At the PBEsol level, NaLiBi2O6 (R32) (remark: doubtful) shows a harmonic average of the effective mass of holes over crystal directions of 3.787 m_0.

At the PBE+D3(BJ) level, MgZnGe₄O₁₀ (Amm2, #38) (remark: doubtful) shows a harmonic average of the effective mass of holes over crystal directions of 1.639 m_0.

At the rev-vdW-DF2 level, a sheet of SnGeSSe (Pmc21) (3 layers) shows a harmonic average of the effective mass of holes over crystal directions of 0.461 m_0.

At the PBEsol level, RbNaTiO₃ (C2/c, #15) (remark: doubtful) shows a harmonic average of the effective mass of holes over crystal directions of 2.391 m_0.

According to revTPSS, W₂Mo₂TeS₃Se₄ (Pm, #6) has a harmonic average of the effective mass of holes over crystal directions of 0.972 m_0.

According to LDA, Cd₃PbSn₂S₆ (Pm, #6) has a harmonic average of the effective mass of holes over crystal directions of 0.549 m_0.

According to r2SCAN, ZnIn₂TeSe₃ (Cm, #8) has a harmonic average of the effective mass of holes over crystal directions of 0.294 m_0 and an energy of mixing ΔE_mix (reference states: ZnIn₂Se₄ and ZnIn₂Te₄, both in space group I4̄2m) of 8.287 meV per atom.

According to PBE+D3, Al₄SbPAs₂ (Pm, #6) (remark: doubtful) has a harmonic average of the effective mass of holes over crystal directions of 0.363 m_0.

According to PBEsol, Se₂SiO₆ (P2₁/c, #14) has a harmonic average of the effective mass of holes over crystal directions of 2.586 m_0.

According to WC, Cd4SSeTe2 (Pmm2) has a harmonic average of the effective mass of holes over crystal directions of 0.126 m_0.

At the PBE level, HfZrSiGeO8 (I-4m2) shows a harmonic average of the effective mass of holes over crystal directions of 2.905 m_0 and an energy of mixing ΔE_mix (reference states: HfZrSi₂O₈ and HfZrGe₂O₈, both in space group I4̄m2) of 5.787 meV per atom.

According to r2SCAN, a sheet of TiS₃ (titanium trisulfide) has a harmonic average of the effective mass of holes over crystal directions of 0.455 m_0 and an average in-plane Young's modulus Y_2D of 95.40 N/m.

According to RPBE, Mg₂SnSiO₆ (R3, #146) (remark: doubtful) has a harmonic average of the effective mass of holes over crystal directions of 2.148 m_0.

At the PBE level, Na₄Li₂MnCl₈ (I4/mmm, #139) (remark: doubtful) shows a harmonic average of the effective mass of holes over crystal directions of 3.482 m_0.

According to PBEsol, Tl3AsSeS2 (Cm) has a harmonic average of the effective mass of holes over crystal directions of 0.603 m_0.

According to LDA, a sheet of InBr (indium(I) bromide) (Cmcm, #63) (3 layers) has a harmonic average of the effective mass of holes over crystal directions of 0.173 m_0.